## TiNiAgAl (space group F-43m), at 8 GPa
BEEF-vdW results
electronic density of states near the Fermi level (within about 0.2 eV): 0.544 states/eV per atom
average band velocity magnitude at EF: 3.188 10⁵ m/s